Calculated properties

PBEsol gives the (100) LaRhSiN surface (P4/nmm) (7.9-Å-thick slab) a surface energy of 1.6 J/m2.
r2SCAN predicts that the (111) delta-titanium dihydride surface (12.6-Å-thick slab) has a surface energy of 1.3 J/m2.
r2SCAN+D3(BJ) predicts that the (100) ordered GaP₀.₂As₀.₈ surface (I4̄m2) (6.0-Å-thick slab) has a surface energy of 0.9 J/m2.
LDA gives the (010) ZrPt₄Pd surface (Cmcm) (17.8-Å-thick slab) (remark: doubtful: it includes the strain energy of another functional's geometry) a surface energy of 2.8 J/m2.